First-principles data

[PBEsol] Rb2Cd2SSe2 (C2/m) (remark: doubtful): static dielectric constant ε_0 = 13.5
[r²SCAN+D3(BJ)] KNaYScTe4 (P2/m) (remark: doubtful): static dielectric constant ε_0 = 15.9
[PBEsol] CaAl2TiO6 (R3): static dielectric constant ε_0 = 16.1
[PBEsol] Ga4AlP5 (R3m): static dielectric constant ε_0 = 12.2
[PBEsol] K4SeSO6 (P3m1), -3% equibiaxial strain in (0001): static dielectric constant ε_0 = 9.0
[r2SCAN] MgBeGe2P4 (I-4): static dielectric constant ε_0 = 11.0
[PBEsol] ordered CsK1.5Na0.5H2Cl (C2): static dielectric constant ε_0 = 6.2
[PBEsol] Sr2Y2CuAgSe6 (Amm2): static dielectric constant ε_0 = 17.2